Calculated properties

rhombohedral AlSiS (R-3m)
functional: PBEsol on HSE06 bands with spin–orbit coupling
remark: doubtful
electron mobility along the c axis at room temperature: 48.52 cm² V⁻¹ s⁻¹
electron drift mobility at room temperature, perpendicular to the strain plane: 48.52 cm² V⁻¹ s⁻¹

orthorhombic MgAgSr2 (Amm2)
functional: r2SCAN+D3(BJ)
V/N: 34.7 Å3/atom

orthorhombic AlZnLa (Imm2), (001) biaxial strain, ε = -2%
functional: r2SCAN meta-GGA
lowest optical phonon frequency at Γ (imaginary shown as negative): 65.21 cm^-1

tetragonal Ga7PBi6 (I-4m2)
functional: BEEF-vdW
density of states within about 0.4 eV of the Fermi energy: 0.170 states/eV per atom